Simulation summary

trigonal InGaSSe in P3m1 (-0.75% biaxial strain in the (0001) plane) was studied in CAM-B3LYP, where its computed minimum direct band gap equals 4.040 eV.

rhombohedral Cd4ZnSTe4 in R3m (-1.5% biaxial strain in the (11-20) plane, other dimensions held) was studied in DFT (PBEsol), where its computed minimum direct band gap equals 0.323 eV.

monoclinic Cu2CdSiSSe3 in Cm (-1.6% uniaxial strain along [100]) was studied in TM, where its computed minimum direct band gap equals 0.759 eV.

orthorhombic AlSbO4 in Cmcm was studied in DD-r2SCANH, where its computed minimum direct band gap equals 4.580 eV.